DFT results

Q: What does HSE06 give for Sn_In with added F near the a-HfO<sub>2</sub>/a-In<sub>2</sub>O<sub>3</sub> interface (3.0 Å into the amorphous In2O3 from interface 1) (remark: one site in one model; this method missed its lab check)?
A: The isotropic O-17 hyperfine coupling of the atom with the most spin (charge state +1) is -36.7 MHz.